Relaxed structures from a DFT study of HCO adsorbed on Ru(10-15) precovered with 5.9 C2H5 per nm²

They can include metastable forms and reference structures, such as a clean host or a free molecule. Learned potentials proposed many of the starting structures, and made any amorphous part.

A slab (C17H41ORu80), relaxed in rev-vdW-DF2 with the first 40 atoms held:
139
Lattice="12.5651 0 0 -1.1695 10.7792 0 0 0 25" pbc="T T F"
Ru 6.883 0.747 6
Ru 6.591 3.442 6
Ru 6.299 6.136 6
Ru 6.006 8.831 6
Ru 0.308 0.034 6.134
Ru 0.016 2.728 6.134
Ru -0.276 5.423 6.134
Ru -0.569 8.118 6.134
Ru 4.544 1.856 6.803
Ru 4.252 4.551 6.803
Ru 3.96 7.246 6.803
Ru 3.667 9.941 6.803
Ru 10.535 1.143 6.937
Ru 10.242 3.838 6.937
Ru 9.95 6.533 6.937
Ru 9.657 9.227 6.937
Ru 2.498 0.271 7.607
Ru 2.205 2.966 7.607
Ru 1.913 5.661 7.607
Ru 1.621 8.355 7.607
Ru 8.196 2.252 7.741
Ru 7.903 4.947 7.741
Ru 7.611 7.642 7.741
Ru 7.318 10.337 7.741
Ru 0.159 1.381 8.411
Ru -0.134 4.075 8.411
Ru -0.426 6.77 8.411
Ru -0.718 9.465 8.411
Ru 6.149 0.667 8.544
Ru 5.857 3.362 8.544
Ru 5.564 6.057 8.544
Ru 5.272 8.752 8.544
Ru 10.385 2.49 9.214
Ru 10.092 5.185 9.214
Ru 9.8 7.88 9.214
Ru 9.508 10.574 9.214
Ru 3.81 1.777 9.348
Ru 3.518 4.471 9.348
Ru 3.225 7.166 9.348
Ru 2.933 9.861 9.348
Ru 8.335 0.899 9.998
Ru 8.041 3.597 10.022
Ru 7.764 6.292 10.013
Ru 7.447 8.994 10.003
Ru 1.764 0.205 10.116
Ru 1.478 2.882 10.121
Ru 1.193 5.589 10.126
Ru 0.884 8.277 10.119
Ru 5.707 4.713 10.749
Ru 6.023 2.037 10.795
Ru 5.4 7.409 10.771
Ru 5.109 10.096 10.805
Ru 11.966 1.298 10.884
Ru 11.681 3.99 10.982
Ru 11.376 6.684 10.994
Ru 11.096 9.381 10.962
Ru 3.919 0.408 11.627
Ru 3.644 3.149 11.635
Ru 3.042 8.496 11.61
Ru 9.655 2.434 11.748
Ru 9.335 5.086 11.688
Ru 3.373 5.807 11.671
Ru 9.042 7.807 11.683
Ru 8.777 10.446 11.752
Ru 1.562 1.542 12.319
Ru 1.324 4.228 12.314
Ru 0.995 6.928 12.319
Ru 0.751 9.646 12.297
Ru 7.558 0.801 12.489
Ru 6.95 6.216 12.477
Ru 6.626 8.835 12.525
Ru 7.211 3.558 12.569
Ru 5.235 1.916 13.216
Ru 11.899 2.684 13.189
Ru 11.67 5.327 13.208
Ru 11.373 8.047 13.201
Ru 11.056 10.7 13.159
C 9.68 1.017 13.278
Ru 4.919 4.591 13.332
Ru 4.637 7.338 13.315
Ru 4.34 10.076 13.348
H 8.682 0.905 13.962
O 10.69 1.138 14.178
H 10.103 5.642 14.343
H 7.444 6.791 14.31
H 9.432 7.196 14.419
C 6.798 7.739 14.377
H 9.019 3.369 14.455
H 3.041 9.297 14.549
C 7.945 3.517 14.638
C 10.413 6.725 14.611
H 1.615 7.287 14.671
H 5.864 7.314 14.884
C 3.549 8.313 14.869
H 5.835 1.764 15.018
H 7.574 2.566 15.046
C -0.399 3.716 15.046
H 2.269 4.643 14.974
H -0.13 4.829 15.036
H -0.575 8.755 14.984
C -0.681 9.893 14.953
H 0.377 10.211 14.997
C 5.567 0.642 15.101
H 8.395 9.065 15.059
H 2.805 2.967 15.167
H 0.59 3.282 15.271
C 4.401 4.438 15.381
C 2.369 7.53 15.446
C 7.469 8.614 15.447
H 3.417 0.714 15.536
C 2.954 3.991 15.542
H 8.383 5.488 15.471
H 6.502 0.296 15.578
C 7.753 4.614 15.679
H 4.244 8.559 15.692
H 6.801 9.44 15.733
H 6.721 4.971 15.761
H 5.084 3.72 15.863
H 4.564 5.42 15.859
H 2.703 6.585 15.894
C 4.375 0.561 16.06
H 10.24 3.974 16.05
C 10.812 6.826 16.083
H 10.943 2.368 16.232
C 11.186 3.439 16.177
H 1.853 8.114 16.233
H 10.078 10.115 16.188
C 11.154 10.345 16.215
H 12.415 0.657 16.327
H -0.683 6.631 16.251
H 7.711 8.036 16.358
H 10.594 7.83 16.47
H 2.635 4.02 16.604
H 3.161 10.362 16.56
H 8.045 4.241 16.68
H 10.246 6.114 16.706
H 4.446 1.332 16.848
H 11.615 3.743 17.149
H -0.983 9.882 17.123

A slab (C17H41ORu80), relaxed in rev-vdW-DF2 with the first 40 atoms held:
139
Lattice="12.5651 0 0 -1.1695 10.7792 0 0 0 25" pbc="T T F"
Ru 6.883 0.747 6
Ru 6.591 3.442 6
Ru 6.299 6.136 6
Ru 6.006 8.831 6
Ru 0.308 0.034 6.134
Ru 0.016 2.728 6.134
Ru -0.276 5.423 6.134
Ru -0.569 8.118 6.134
Ru 4.544 1.856 6.803
Ru 4.252 4.551 6.803
Ru 3.96 7.246 6.803
Ru 3.667 9.941 6.803
Ru 10.535 1.143 6.937
Ru 10.242 3.838 6.937
Ru 9.95 6.533 6.937
Ru 9.657 9.227 6.937
Ru 2.498 0.271 7.607
Ru 2.205 2.966 7.607
Ru 1.913 5.661 7.607
Ru 1.621 8.355 7.607
Ru 8.196 2.252 7.741
Ru 7.903 4.947 7.741
Ru 7.611 7.642 7.741
Ru 7.318 10.337 7.741
Ru 0.159 1.381 8.411
Ru -0.134 4.075 8.411
Ru -0.426 6.77 8.411
Ru -0.718 9.465 8.411
Ru 6.149 0.667 8.544
Ru 5.857 3.362 8.544
Ru 5.564 6.057 8.544
Ru 5.272 8.752 8.544
Ru 10.385 2.49 9.214
Ru 10.092 5.185 9.214
Ru 9.8 7.88 9.214
Ru 9.508 10.574 9.214
Ru 3.81 1.777 9.348
Ru 3.518 4.471 9.348
Ru 3.225 7.166 9.348
Ru 2.933 9.861 9.348
Ru 8.334 0.9 9.994
Ru 8.04 3.598 10.021
Ru 7.763 6.293 10.011
Ru 7.448 8.994 10.005
Ru 1.765 0.203 10.119
Ru 1.477 2.88 10.121
Ru 1.193 5.588 10.128
Ru 0.883 8.276 10.117
Ru 6.02 2.038 10.793
Ru 5.706 4.713 10.75
Ru 5.399 7.41 10.773
Ru 5.11 10.093 10.807
Ru 11.969 1.298 10.877
Ru 11.683 3.992 10.975
Ru 11.379 6.682 10.997
Ru 11.103 9.379 10.964
Ru 3.919 0.407 11.632
Ru 3.645 3.149 11.639
Ru 3.037 8.496 11.611
Ru 9.657 2.437 11.742
Ru 9.337 5.087 11.684
Ru 3.375 5.808 11.671
Ru 9.041 7.808 11.681
Ru 8.778 10.444 11.749
Ru 1.552 1.526 12.326
Ru 1.328 4.226 12.312
Ru 0.996 6.928 12.322
Ru 0.756 9.648 12.305
Ru 7.564 0.801 12.473
Ru 6.949 6.215 12.476
Ru 6.632 8.835 12.526
Ru 7.221 3.563 12.567
Ru 5.245 1.915 13.215
Ru 11.897 2.689 13.181
Ru 11.673 5.321 13.206
Ru 11.369 8.053 13.207
Ru 11.043 10.684 13.162
C 9.683 1.026 13.27
Ru 4.924 4.591 13.332
Ru 4.636 7.347 13.318
Ru 4.352 10.091 13.35
H 8.691 0.92 13.952
O 10.696 1.14 14.168
H 10.068 5.612 14.314
H 7.447 6.779 14.298
H 9.108 3.496 14.399
H 9.455 7.187 14.42
C 6.798 7.727 14.374
C 8.03 3.567 14.612
C 10.417 6.674 14.605
H 3.079 9.347 14.608
H 1.602 7.383 14.668
H 6.027 1.779 14.936
H 5.866 7.293 14.876
C 3.568 8.339 14.881
H 7.74 2.582 15.008
C -0.354 3.672 15.046
H 2.301 4.618 15.002
H -0.176 4.802 15.043
H -0.724 8.718 15.011
C 11.477 9.802 15.027
C 5.801 0.652 15.081
H 8.378 9.065 15.084
H 2.844 2.942 15.176
H 0.669 3.311 15.236
H 0.96 10.503 15.248
H 6.802 0.343 15.432
C 4.436 4.415 15.385
C 2.382 7.55 15.437
H 8.358 5.538 15.499
C 7.465 8.583 15.463
C 2.993 3.964 15.558
H 10.528 9.791 15.591
C 7.792 4.618 15.69
H 4.274 8.545 15.705
H 6.742 4.904 15.807
H 2.699 6.567 15.809
H 6.782 9.383 15.783
C 0.005 10.547 15.793
H 0.915 0.831 15.917
H 3.778 0.912 15.882
H 5.124 3.695 15.856
H 4.602 5.396 15.867
H 10.272 3.659 16.073
C 10.821 6.73 16.081
C 4.777 0.6 16.217
C 11.299 3.301 16.207
H -0.661 6.602 16.234
H 11.244 2.207 16.316
H 1.905 8.092 16.276
H 7.725 7.982 16.354
H 10.542 7.699 16.518
H 2.685 3.983 16.623
H 3.518 10.369 16.641
H 8.132 4.237 16.673
H 10.311 5.949 16.667
H 0.162 10.119 16.802
H 5.074 1.276 17.038
H 11.682 3.718 17.156

A slab (C17H41ORu80), relaxed in rev-vdW-DF2 with the first 40 atoms held:
139
Lattice="12.5651 0 0 -1.1695 10.7792 0 0 0 25" pbc="T T F"
Ru 6.883 0.747 6
Ru 6.591 3.442 6
Ru 6.299 6.136 6
Ru 6.006 8.831 6
Ru 0.308 0.034 6.134
Ru 0.016 2.728 6.134
Ru -0.276 5.423 6.134
Ru -0.569 8.118 6.134
Ru 4.544 1.856 6.803
Ru 4.252 4.551 6.803
Ru 3.96 7.246 6.803
Ru 3.667 9.941 6.803
Ru 10.535 1.143 6.937
Ru 10.242 3.838 6.937
Ru 9.95 6.533 6.937
Ru 9.657 9.227 6.937
Ru 2.498 0.271 7.607
Ru 2.205 2.966 7.607
Ru 1.913 5.661 7.607
Ru 1.621 8.355 7.607
Ru 8.196 2.252 7.741
Ru 7.903 4.947 7.741
Ru 7.611 7.642 7.741
Ru 7.318 10.337 7.741
Ru 0.159 1.381 8.411
Ru -0.134 4.075 8.411
Ru -0.426 6.77 8.411
Ru -0.718 9.465 8.411
Ru 6.149 0.667 8.544
Ru 5.857 3.362 8.544
Ru 5.564 6.057 8.544
Ru 5.272 8.752 8.544
Ru 10.385 2.49 9.214
Ru 10.092 5.185 9.214
Ru 9.8 7.88 9.214
Ru 9.508 10.574 9.214
Ru 3.81 1.777 9.348
Ru 3.518 4.471 9.348
Ru 3.225 7.166 9.348
Ru 2.933 9.861 9.348
Ru 8.334 0.9 9.994
Ru 8.039 3.597 10.022
Ru 7.765 6.292 10.012
Ru 7.447 8.995 10.002
Ru 1.765 0.198 10.118
Ru 1.477 2.88 10.126
Ru 1.197 5.584 10.12
Ru 0.887 8.279 10.117
Ru 6.018 2.037 10.794
Ru 5.708 4.714 10.751
Ru 5.4 7.41 10.774
Ru 5.107 10.094 10.805
Ru 11.968 1.289 10.903
Ru 11.68 3.99 10.975
Ru 11.384 6.686 10.972
Ru 11.091 9.391 10.952
Ru 3.917 0.404 11.63
Ru 3.644 3.152 11.639
Ru 3.042 8.497 11.611
Ru 9.652 2.441 11.741
Ru 9.337 5.09 11.696
Ru 3.381 5.806 11.673
Ru 9.049 7.806 11.686
Ru 8.775 10.445 11.751
Ru 1.575 1.543 12.322
Ru 1.313 4.23 12.313
Ru 0.995 6.929 12.31
Ru 0.711 9.62 12.319
Ru 7.557 0.804 12.483
Ru 6.96 6.217 12.478
Ru 6.631 8.838 12.522
Ru 7.218 3.563 12.568
Ru 11.388 7.993 13.143
Ru 5.234 1.917 13.217
Ru 11.881 2.7 13.184
Ru 11.665 5.34 13.189
Ru 11.046 10.738 13.176
C 9.656 1.021 13.267
Ru 4.926 4.595 13.334
Ru 4.646 7.338 13.318
Ru 4.35 10.084 13.348
H 8.651 0.899 13.954
O 10.65 1.177 14.171
H 7.504 6.838 14.294
H 9.063 3.421 14.443
C 6.821 7.757 14.376
C 7.988 3.562 14.627
H 10.299 5.784 14.619
H 3.062 9.314 14.566
H 1.633 7.326 14.7
H 9.607 7.351 14.725
C 10.605 6.875 14.766
H 5.899 7.3 14.876
C 3.578 8.329 14.873
H 5.884 1.776 14.99
H 7.621 2.612 15.043
H 2.285 4.596 15.005
C 5.649 0.646 15.096
H 1.333 0.655 15.138
C -0.402 3.74 15.054
H -0.003 4.798 15.054
H 8.359 9.149 15.072
H 0.062 9.676 15.143
C -0.555 10.594 15.103
H 2.851 2.93 15.193
H 0.526 3.175 15.263
C 4.426 4.428 15.386
H 6.616 0.335 15.531
H 8.437 5.533 15.454
C 2.407 7.541 15.461
C 7.459 8.646 15.455
H 3.522 0.657 15.646
C 2.988 3.957 15.565
C 7.798 4.665 15.663
H 6.767 5.028 15.74
H 4.285 8.572 15.687
H 6.752 9.432 15.762
H 5.129 3.725 15.86
H 4.577 5.414 15.861
H 2.743 6.582 15.878
C 4.511 0.548 16.117
H 10.611 2.612 16.102
C 11.271 7.061 16.126
C 11.147 3.568 16.176
H 10.391 4.361 16.172
H -0.364 6.483 16.215
H 10.246 9.92 16.224
H 1.92 8.111 16.275
H 11.529 8.113 16.307
C 11.055 10.663 16.29
H 11.748 0.867 16.37
H 7.733 8.065 16.355
H 2.682 3.982 16.63
H 3.356 10.358 16.636
H 8.085 4.293 16.665
H 4.6 1.335 16.886
H 10.6 6.745 16.946
H 11.65 3.6 17.16
H -0.969 10.476 17.237

A slab (C17H41ORu80), relaxed in rev-vdW-DF2 with the first 40 atoms held:
139
Lattice="12.5651 0 0 -1.1695 10.7792 0 0 0 25" pbc="T T F"
Ru 6.883 0.747 6
Ru 6.591 3.442 6
Ru 6.299 6.136 6
Ru 6.006 8.831 6
Ru 0.308 0.034 6.134
Ru 0.016 2.728 6.134
Ru -0.276 5.423 6.134
Ru -0.569 8.118 6.134
Ru 4.544 1.856 6.803
Ru 4.252 4.551 6.803
Ru 3.96 7.246 6.803
Ru 3.667 9.941 6.803
Ru 10.535 1.143 6.937
Ru 10.242 3.838 6.937
Ru 9.95 6.533 6.937
Ru 9.657 9.227 6.937
Ru 2.498 0.271 7.607
Ru 2.205 2.966 7.607
Ru 1.913 5.661 7.607
Ru 1.621 8.355 7.607
Ru 8.196 2.252 7.741
Ru 7.903 4.947 7.741
Ru 7.611 7.642 7.741
Ru 7.318 10.337 7.741
Ru 0.159 1.381 8.411
Ru -0.134 4.075 8.411
Ru -0.426 6.77 8.411
Ru -0.718 9.465 8.411
Ru 6.149 0.667 8.544
Ru 5.857 3.362 8.544
Ru 5.564 6.057 8.544
Ru 5.272 8.752 8.544
Ru 10.385 2.49 9.214
Ru 10.092 5.185 9.214
Ru 9.8 7.88 9.214
Ru 9.508 10.574 9.214
Ru 3.81 1.777 9.348
Ru 3.518 4.471 9.348
Ru 3.225 7.166 9.348
Ru 2.933 9.861 9.348
Ru 8.349 0.901 10.022
Ru 8.059 3.592 9.998
Ru 7.755 6.303 10.002
Ru 7.46 8.979 10.013
Ru 1.77 0.199 10.126
Ru 1.477 2.882 10.137
Ru 1.185 5.591 10.126
Ru 0.873 8.276 10.104
Ru 6.004 2.007 10.767
Ru 5.677 4.697 10.783
Ru 5.394 7.412 10.787
Ru 5.121 10.083 10.795
Ru 11.989 1.28 10.911
Ru 11.673 4.016 10.937
Ru 11.416 6.675 10.936
Ru 11.098 9.415 10.922
Ru 3.941 0.429 11.647
Ru 3.353 5.807 11.644
Ru 3.015 8.456 11.589
Ru 9.643 2.394 11.699
Ru 3.615 3.095 11.651
Ru 9.362 5.094 11.685
Ru 9.068 7.795 11.704
Ru 8.762 10.481 11.712
Ru 1.583 1.485 12.338
Ru 1.273 4.205 12.328
Ru 0.729 9.629 12.31
Ru 7.288 3.533 12.441
Ru 0.97 6.878 12.414
Ru 7.533 0.846 12.491
Ru 6.939 6.215 12.466
Ru 6.726 8.914 12.515
Ru 11.851 2.58 13.071
Ru 11.246 8.121 13.068
Ru 11.559 5.337 13.17
Ru 5.291 1.972 13.322
Ru 5.091 4.624 13.276
Ru 4.696 7.336 13.272
Ru 4.388 10.014 13.3
Ru 11.094 10.732 13.326
H 7.546 5.817 14.246
H 8.547 9.98 14.198
H 7.74 4.047 14.283
C 6.928 4.856 14.441
C 7.664 9.344 14.424
C 0.865 6.334 14.49
O 7.077 1.319 14.596
H 1.763 4.326 14.563
C 6.021 0.522 14.747
H 2.294 2.194 14.666
H 9.867 3.884 14.713
H 9.528 5.618 14.799
H -0.185 6.051 14.824
H 3.196 7.608 14.801
H 8.871 7.571 14.828
H 12.17 2.572 14.909
C 10.329 4.868 14.887
H 11.253 8.208 14.935
C 3.904 8.468 14.935
H 3.174 9.326 14.882
C 11.916 1.426 14.986
C 4.343 2.905 15.001
H 4.085 4.01 14.961
H 2.852 5.635 15.041
H 0.974 7.309 14.993
C 11.391 9.368 15.011
H 6.964 9.989 14.969
H 9.726 1.525 15.145
C 1.804 5.305 15.093
H 1.007 9.434 15.2
C 8.092 8.185 15.309
C 3.085 2.16 15.439
H 3.305 1.097 15.619
H 0.215 1.16 15.614
H 7.245 7.532 15.559
H 10.507 9.582 15.634
H 5.629 0.476 15.784
C 10.607 1.309 15.767
H 5.108 2.831 15.788
C 0.108 9.556 15.826
C 6.776 4.864 15.972
H 1.553 5.085 16.148
H 10.476 0.295 16.175
H 6.648 3.839 16.344
C 10.945 4.925 16.283
H 5.907 5.457 16.292
C 4.588 8.402 16.294
H 8.506 8.556 16.27
H 0.157 10.563 16.265
H 2.663 2.584 16.371
H 11.819 4.262 16.392
H 5.378 9.158 16.401
H 7.676 5.277 16.457
H 5.055 7.42 16.453
H 10.596 2.004 16.625
H 11.269 5.943 16.557
H 0.172 8.837 16.663
H 10.206 4.609 17.042
H 3.862 8.553 17.114

A slab (C16H40Ru80), relaxed in rev-vdW-DF2 with the first 40 atoms held:
136
Lattice="12.5651 0 0 -1.1695 10.7792 0 0 0 25" pbc="T T F"
Ru 6.883 0.747 6
Ru 6.591 3.442 6
Ru 6.299 6.136 6
Ru 6.006 8.831 6
Ru 0.308 0.034 6.134
Ru 0.016 2.728 6.134
Ru -0.276 5.423 6.134
Ru -0.569 8.118 6.134
Ru 4.544 1.856 6.803
Ru 4.252 4.551 6.803
Ru 3.96 7.246 6.803
Ru 3.667 9.941 6.803
Ru 10.535 1.143 6.937
Ru 10.242 3.838 6.937
Ru 9.95 6.533 6.937
Ru 9.657 9.227 6.937
Ru 2.498 0.271 7.607
Ru 2.205 2.966 7.607
Ru 1.913 5.661 7.607
Ru 1.621 8.355 7.607
Ru 8.196 2.252 7.741
Ru 7.903 4.947 7.741
Ru 7.611 7.642 7.741
Ru 7.318 10.337 7.741
Ru 0.159 1.381 8.411
Ru -0.134 4.075 8.411
Ru -0.426 6.77 8.411
Ru -0.718 9.465 8.411
Ru 6.149 0.667 8.544
Ru 5.857 3.362 8.544
Ru 5.564 6.057 8.544
Ru 5.272 8.752 8.544
Ru 10.385 2.49 9.214
Ru 10.092 5.185 9.214
Ru 9.8 7.88 9.214
Ru 9.508 10.574 9.214
Ru 3.81 1.777 9.348
Ru 3.518 4.471 9.348
Ru 3.225 7.166 9.348
Ru 2.933 9.861 9.348
Ru 8.342 0.9 10.017
Ru 8.041 3.6 10.019
Ru 7.76 6.297 10.018
Ru 7.459 8.999 10.018
Ru 1.768 0.202 10.12
Ru 1.48 2.882 10.117
Ru 1.195 5.585 10.122
Ru 0.884 8.279 10.108
Ru 5.702 4.71 10.742
Ru 6.013 2.038 10.783
Ru 5.406 7.414 10.77
Ru 5.115 10.091 10.809
Ru 11.958 1.302 10.885
Ru 11.675 4 10.945
Ru 11.38 6.684 10.974
Ru 11.092 9.366 10.951
Ru 3.924 0.399 11.634
Ru 3.642 3.151 11.644
Ru 3.032 8.499 11.614
Ru 9.664 2.41 11.692
Ru 9.345 5.095 11.678
Ru 3.37 5.801 11.678
Ru 9.043 7.805 11.693
Ru 8.759 10.499 11.738
Ru 1.54 1.522 12.328
Ru 1.289 4.227 12.323
Ru 0.997 6.923 12.313
Ru 0.74 9.64 12.298
Ru 7.563 0.793 12.445
Ru 7.252 3.515 12.536
Ru 6.95 6.202 12.482
Ru 6.662 8.85 12.541
Ru 11.912 2.662 13.146
Ru 11.644 5.364 13.145
Ru 11.042 10.67 13.13
Ru 5.258 1.912 13.208
Ru 11.342 8.02 13.201
Ru 4.928 4.595 13.334
Ru 4.646 7.352 13.309
Ru 4.385 10.097 13.349
H 9.273 3.648 14.219
H 7.488 6.736 14.296
H 10.102 5.529 14.4
C 6.835 7.69 14.375
C 8.254 3.292 14.452
H 8.378 2.204 14.623
H 9.517 7.106 14.626
H 1.558 7.555 14.615
C 10.483 6.576 14.682
H 3.154 9.383 14.675
H 6.106 1.83 14.873
H 5.901 7.266 14.874
C 3.586 8.338 14.885
C 5.966 0.681 15.031
H 2.186 4.488 14.966
H -0.785 8.688 14.978
C 11.494 9.8 14.994
H 8.419 9.026 15.082
H 2.892 2.885 15.201
C 12.097 3.004 15.225
H 1.023 10.369 15.191
H 7.012 0.452 15.308
H 0.579 2.722 15.422
C 4.348 4.5 15.361
C 2.36 7.573 15.381
C 2.945 3.93 15.544
H 12.038 4.085 15.459
C 7.508 8.543 15.464
H 7.438 5.001 15.574
H 2.601 6.533 15.631
H 10.556 9.82 15.581
C 7.757 3.96 15.731
H 4.297 8.467 15.72
H 4.439 5.505 15.809
H 6.825 9.344 15.784
C 0.084 10.451 15.76
H 1.066 0.741 15.93
H 11.172 1.136 15.9
H 5.084 3.856 15.864
H 3.992 0.771 15.984
H 10.097 2.534 15.982
C 11.138 2.214 16.112
H -0.447 6.312 16.137
C 11.044 6.556 16.106
C 5.041 0.573 16.248
H 6.907 3.425 16.177
H 1.936 8.05 16.285
H 7.768 7.941 16.354
H 8.556 3.973 16.498
H 2.636 3.959 16.608
H 10.917 7.536 16.591
H 10.518 5.81 16.728
H 0.238 9.976 16.747
H 3.92 10.353 16.704
H 5.331 1.303 17.025
H 11.396 2.35 17.18
